Calculated properties

r2SCAN run on intermetallic Ti₂WIn(2 1 0) surface [#225] finished: surface energy γ = 2.2 J/m2
r2SCAN run on Lu₇Bi₈ScO₃₂ (lutetium bismuth scandium oxide) [#23], (1 0 0) slab finished: surface energy γ = 1.2 J/m2
r²SCAN+rVV10 run on intermetallic AuCd₃(10-11) surface [#185] finished: surface energy γ = 1.0 J/m2
r2SCAN run on Na4BaGe2Si10B2O30 [P-1], (1-11) surface (remark: may be polar) finished: surface energy γ = 1.2 J/m2
r2SCAN run on Li₄Pr₃Ge₄ (lithium praseodymium germanide) [#71], (1 1 4) slab finished: surface energy γ = 1.1 J/m2
r2SCAN run on alpha-yttrium pyrosilicate(0 1 -1) surface finished: surface energy γ = 1.2 J/m2
r2SCAN run on CuNi₃O₆ (copper nickel oxide) [#65], (1 3 0) slab finished: surface energy γ = 1.7 J/m2
PBEsol run on CoNi₃Ge₄ (cobalt nickel germanide) [#6], (2 1 0) slab, nonmagnetic calculation finished: surface energy γ = 1.8 J/m2
r2SCAN run on Hf₇IrO₁₆ (hafnium iridium oxide) [#1], (1 0 -1) slab (remark: may be polar) finished: surface energy γ = 1.5 J/m2
r2SCAN run on Y6Al3O [Cmc21], (010) surface finished: surface energy γ = 1.1 J/m2
r2SCAN run on Ba₂Sb₂O₇(1 0 0) surface [#74] finished: surface energy γ = 1.6 J/m2
r2SCAN run on YGa15Al16As32 [I-42m], (211) surface finished: surface energy γ = 0.9 J/m2
r2SCAN run on Ag₁₆Cd₈Si₇CS₃₂(1 0 0) surface [#8] (remark: may be polar) finished: surface energy γ = 0.3 J/m2
r2SCAN run on SrZn₂N₂ (strontium zinc nitride) [#164], (01-11) slab finished: surface energy γ = 0.9 J/m2
r2SCAN run on Ti₃ON(10-11) surface [#161] finished: surface energy γ = 2.2 J/m2
r²SCAN+rVV10 run on Sc₂ZrN (scandium zirconium nitride) [#71], (1 0 3) slab finished: surface energy γ = 1.6 J/m2
r2SCAN run on intermetallic Ca₃Ag₃In₈(1 0 0) surface [#71] finished: surface energy γ = 0.8 J/m2
r2SCAN run on Be₈Sn₇SiAs₁₂P₄(0 3 2) surface [#1] (remark: may be polar) finished: surface energy γ = 0.9 J/m2
r2SCAN run on HfZrN (hafnium zirconium nitride) [#156], (10-12) slab finished: surface energy γ = 2.0 J/m2
r2SCAN run on intermetallic Ca₃Ag₂Al₇(10-14) surface [#166] finished: surface energy γ = 1.1 J/m2
r2SCAN run on palmierite-type Ba₃Nb₂O₈(0001) surface finished: surface energy γ = 0.7 J/m2
r²SCAN+rVV10 run on Cr₂NbO₈ (chromium niobium oxide) [#12], (0 0 1) slab finished: surface energy γ = 0.2 J/m2
r2SCAN run on Ti₉In₃O₂ (titanium indium oxide) [#12], (2 0 -1) slab finished: surface energy γ = 1.6 J/m2
r2SCAN run on Ga₂GeO₅(1 0 0) surface [#63] finished: surface energy γ = 1.0 J/m2